Computed values

Compound; Symmetry; System; Theory; Remark; Result
Rh; Fm3̄m; Pd_Rh at the ISF on the (111) plane; r2SCAN; not checked against measurements; segregation energy (on the site nearest the fault plane, negative if bound) -0.037 eV
Al; Fm-3m; In on Al's site at the coherent twin boundary on (111); PBEsol on rescaled r2SCAN geometries (VASP); not checked against measurements; segregation energy (on the site nearest the fault plane, negative if bound) -0.051 eV
Au; Fm3̄m; W_Au at the ISF on the (111) plane; RPBE on r2SCAN geometries; not checked against measurements; "segregation energy (on the site nearest the fault plane, negative if bound) 0.094 eV; segregation energy (on the lowest site near the fault, negative if bound) 0.011 eV"
GaP; F4̄3m; As_Ga at the ISF on the (111) plane, defect charge of 0; HSE06 on r2SCAN geometries (VASP); not checked against measurements; segregation energy (on the site nearest the fault plane, negative if bound) -0.183 eV
Re; P6₃/mmc; Sb substituting for Re at the I2 intrinsic stacking fault on (0001); RPBE on r2SCAN geometries; "not checked against measurements; the reference site may not be converged"; "segregation energy (on the site nearest the fault plane, negative if bound) 0.000 eV; segregation energy (on the lowest site near the fault, negative if bound) -0.088 eV"
SiC; P6₃mc; one Pb atom replacing one Si atom at the (5,3)-type triple Shockley SF on (0001), 4H polytype, Zhdanov notation read towards the Si face, charge state 0; r2SCAN (VASP); not checked against measurements; "segregation energy (on the site nearest the fault plane, negative if bound, from the bulk's hexagonal site) 0.053 eV; segregation energy (on the lowest site near the fault, negative if bound, from the bulk's hexagonal site) -0.006 eV"
one oxygen atom incorporated on the silicon sublattice of NiSi at 2.5 Å below the Ni/Si-terminated (111) face; -; axis convention b < a < c, O relaxes away from the substitutional site; RPBE on rescaled rev-vdW-DF2 geometries; "the same calculation in rev-vdW-DF2 missed its lab check on pure metals; a whole plane shifted sideways, so it may depend on the slab's size; metastable, as the impurity lies over 1 eV lower away from the site; reference state: a whole plane shifted sideways, so it may depend on the slab's size"; segregation energy (from the like site 4.9 Å deep, negative if this site is favored) -0.02 eV
Sn_Si defect in the topmost plane of the Si-terminated (011) surface of IrSi; -; shortest axis b, longest axis c; r2SCAN+rVV10 on rescaled rev-vdW-DF2 geometries; "the same calculation in rev-vdW-DF2 missed its lab check on pure metals; reference state: a whole plane shifted sideways, so it may depend on the slab's size"; segregation energy (from the like site 4.5 Å deep, negative if this site is favored) -1.30 eV
InAs; F4̄3m; substitutional B on the In sublattice at an anti-phase boundary on (110), after shear displacement parallel to the boundary plane, starting from the ideal structure, defect charge q = 0; HSE06 on r2SCAN geometries; "not checked against measurements; the reference site may not be converged"; segregation energy (on the site nearest the fault plane, negative if bound) -0.301 eV
C; Fd3̄m; B_C at the ISF on the (111) plane, defect charge of -1; r2SCAN (VASP); not checked against measurements; segregation energy (on the site nearest the fault plane, negative if bound) -0.103 eV
one ruthenium atom incorporated on the silicon sublattice of CoSi at 0.6 Å below the Co/Si-terminated (100) face; -; -; r2SCAN+rVV10 on rescaled rev-vdW-DF2 geometries; "the same calculation in rev-vdW-DF2 missed its lab check on pure metals; the slab may have a lower magnetic state"; segregation energy (from the like site 4.4 Å deep, negative if this site is favored) -0.78 eV
GaAs; F4̄3m; As-site Si at the (111) ESF, defect charge of -1; r2SCAN (VASP); "not checked against measurements; uncertain by about 0.005 eV from the potential step across the fault"; "segregation energy (on the site nearest the fault plane, negative if bound, from the side of the polar fault on which the guest's energy is lower) 0.008 eV; segregation energy (on the lowest site near the fault, negative if bound, from the side of the polar fault on which the guest's energy is lower) 0.007 eV"